## gaseous RuFCl⁺, quartet, cation of: chlorofluororuthenium
PBE0-D3(BJ)//ωB97X-D3(BJ) results
electronic energy of the sextet relative to the quartet: 0.04 eV

## fluorite PtAl₂(110) slab carrying one Cl adatom per surface supercell, 148 Å² surface supercell
LAK + Boltzmann transport results
remark: the same calculation in r2SCAN missed its lab check on pure metals
diffuseness 1 - p of electron scattering (share of drift momentum lost, 0 if specular): 0.450
added resistivity times thickness per surface of a thick film (averaged over current directions): 6.55 μΩ cm nm
added resistivity times thickness per surface of a thick film (current along [1-10]): 5.63 μΩ cm nm
added resistivity times thickness per surface of a thick film (current along [001]): 7.47 μΩ cm nm
diffuse-scattering cross-section per defect: 14.0 Å²
rise in resistivity times thickness over the clean surface's, scaled to one defect per nm²: 2.04 μΩ cm nm

## MoOF + F⁻ channel of DEA to gaseous MoOF₂
CCSD(T)//ωB97X-D3(BJ) results
remark: not checked against measurements; some of this molecule's thresholds have a large triples correction
thermochemical threshold energy at 0 K: 2.16 eV

## reaction [Sn(OH)₆]²⁻ + C₂H₂O₄ ⇌ [Sn(C₂O₄)(OH)₄]²⁻ + 2 H₂O in aqueous solution, ligand, in any protonation state: oxalate
ωB97M-V/SMD//B3LYP-D4 with no outer waters results
remark: not checked against measurements, and ωB97M-V/SMD's mean absolute error on binding constants is 8.1 log units
log10 of the equilibrium constant at 25 °C: 23.4
standard Gibbs energy of reaction at 25 °C: -133.6 kJ/mol

## non-crystalline In-Zn oxide of metal composition In:Zn = 1:1, O atom (bonded to 4 Zn; 3.96 Å from the defect) at interstitial H (charge -1; as a hydroxyl; nearest metals Zn at 2.4 Å, Zn at 2.6 Å, Zn at 2.7 Å, Zn at 2.7 Å and Zn at 2.9 Å)
LAK on r2SCAN geometries results
remark: such values missed their lab check; a learned potential made the glass; it may ionize in a larger cell; metals trap two of the electrons, and in HSE06 such forms are almost never as stable as charge +1; includes a lasting rearrangement of the glass
quadrupole coupling C_Q of ¹⁷O: 0.61 MHz

## AlHI₂(ads) on RhAl(110) with Al/Rh termination
detailed balance with unit sticking on optB88-vdW//rev-vdW-DF2 results
remark: the same calculation in rev-vdW-DF2 missed its lab check on binding energies; a bond is so stretched that an adsorbate may be little more than its pieces; some starts fell apart, so it may be short-lived
log10 of the desorption rate constant in s⁻¹ (200 °C): -13.5
log10 of the desorption rate constant in s⁻¹ (300 °C): -8.3
log10 of the desorption rate constant in s⁻¹ (400 °C): -4.6

## InGaZnO₄ in a low-density amorphous state at 4.75 g/cm³, In atom (neighbours O at 2.05, 2.10, 2.13, 2.13 and 2.25 Å; nearest metal Ga at 2.86 Å; 2.65 Å from the defect) at interstitial H (charge +1; as a hydroxyl; nearest metals In at 2.5 Å, In at 2.6 Å, In at 2.7 Å, Zn at 2.9 Å and Ga at 3.2 Å)
HSE06 ΔSCF on r2SCAN geometries results
remark: not checked against measurements; a learned potential made the glass; without the cell's charged background, about 0.2 eV higher per unit of positive charge
core-level In 3d binding-energy shift (relative to its element's mean in the defect-free film): 0.76 eV

## wurtzite AlN, Cl_N, charge +1, spin 1/2, about Cs symmetry, nucleus: Cl with 4 Al at 2.28 to 2.46 Å, part of the defect, 2.46 Å from the atom with the most spin
r2SCAN on HSE06 geometries results
remark: the isotropic part lacks core polarization; in a test radical the isotropic part was over 25% off the all-electron value
isotropic ³⁵Cl hyperfine coupling a: -0.72 MHz
axial ³⁵Cl hyperfine coupling b (A∥ = a + 2b): 0.14 MHz